Computed values

| Compound | Space group | Case | Theory | Remark | Largest local spin magnetic moment μ_spin [μB] |
|---|---|---|---|---|---|
| Cu2NiO3 | Pmmn | (010) surface, 4.7 Å film | r²SCAN | not the ground state; doubtful | 1.176 |